First-principles data

TaNb3C4 (space group C2/m, No. 12) by r2SCAN -> density 9.389 g/cc, ⟨d_NN⟩ 2.231 Å, lattice parameter a 10.50 Å, lattice parameter b 3.165 Å, c 5.486 Å, conventional-cell β 100.0 degrees
rock-salt BaTe, -4.5% uniaxial strain along [111], other dimensions held by PBE+D3 -> calculated minimum direct band gap 1.698 eV
ScSi2NbO8 (space group I-4m2, No. 119) by MACE-MPA-0+D3(BJ) (machine-learned potential) (remark: without LO-TO splitting) -> highest phonon wavenumber at q = 0 (without LO–TO splitting) 996 cm-1
ScAlO3 (space group R3c, No. 161), +3% biaxial strain in the (0001) plane, other dimensions held by rigid-ion Morse (force field) -> strain energy per atom 29.66 meV/atom, mean biaxial stress (tension positive) 14.59 GPa
SrCaZr2O6 (space group P4/mmm, No. 123) by LAK -> conduction-band effective mass 0.54 m0
CoGeCrO4 (space group Pnma, No. 62) by r2SCAN -> max. atomic spin moment m_s 3.630 μB
SnMgS2 (space group P4mm, No. 99), on the lattice of SnCdS2 by rev-vdW-DF2 -> ⟨d_NN⟩ 2.600 Å, mean distance between the magnesium site and the 4 closest atoms 2.523 Å
InScAl2Se6 (space group Cm) by MACE-MPA-0+D3(BJ) (machine-learned potential) -> volume 23.7 A^3/atom
BaSrNCl (space group R3m), on the lattice of BaSrNBr by HSE06@PBE -> calculated band gap 2.74 eV
Sn2ZrS6 (space group P-3m1, No. 164), on the lattice of Sn2PtS6 by HSE06@PBE -> calculated minimum direct band gap 2.335 eV
Ba2SnTiO6 (space group P4/mmm, No. 123) by PBE -> volume 13.8 A^3/atom
MnCoB8 (space group P2/m, No. 10), +3% biaxial strain in the (001) plane by SevenNet-l3i5 (machine-learned potential) -> strain energy per atom 17.75 meV/atom, mean biaxial stress (tension positive) 12.61 GPa
SiGe (space group Ama2, No. 40), +2% uniaxial strain along [010], other dimensions held by Tersoff (force field) -> strain energy per atom 3.664 meV/atom, σ (uniaxial, tension positive) 2.732 GPa
CdMnSe2 (space group Cm, No. 8), +1.6% biaxial strain in the (010) plane by PBEsol -> net magnetization 0.00 μB/atom
CdI2-type SnSe2 by PET-OMat-S+D3(BJ) (machine-learned potential) (remark: without LO-TO splitting) -> highest phonon wavenumber at q = 0 (without LO–TO splitting) 247 cm-1
Ba2FeNbO6 (space group P4/mmm), +2.4% uniaxial strain along [001] by r2SCAN (remark: not the ground state) -> electronic density of states near the Fermi level (within about 0.2 eV) 0.160 states/eV per atom, electron spin polarization in an energy window around E_F -61.14 %, max. atomic spin moment m_s 3.781 μB, strain energy per atom 3.671 meV/atom, σ (uniaxial, tension positive) 3.504 GPa
Ba2ZrPbO6 (space group P4/mmm, No. 123), on the lattice of Ba2ZrTiO6 by PBEsol -> calculated minimum direct band gap 2.847 eV
LuTaO4 (space group P-4m2, No. 115), at 6 GPa by PBE0@PBE -> calculated minimum direct band gap 5.911 eV
Mg3Al2O6 (space group R3m, No. 160) by PBEsol -> volume 10.5 A^3/atom
LaOCl (space group P4/nmm) by PBE0 -> calculated minimum direct band gap 6.387 eV
AlBAs2 (space group R3m, No. 160), on the lattice of AlBP2 by r2SCAN -> ⟨d_NN⟩ 2.099 Å, average distance from the As site to its first coordination shell 2.142 Å
Ba2BiTaO6 (space group P4/mmm, No. 123), at 8 GPa by CHGNet 0.3.0 (machine-learned potential) -> volume 15.4 A^3/atom
Zn4Te3O (space group Cm, No. 8) by PBEsol -> density 5.647 g/cc, ⟨d_NN⟩ 2.295 Å, lattice parameter a 13.72 Å, lattice parameter b 4.168 Å, c 7.618 Å, conventional-cell β 116.9 degrees
W3MoS2Se6 (space group Pm), +4.5% uniaxial strain along [010], other dimensions held by MACE-MPA-0+D3(BJ) (machine-learned potential) -> strain energy per atom 24.01 meV/atom, σ (uniaxial, tension positive) 7.928 GPa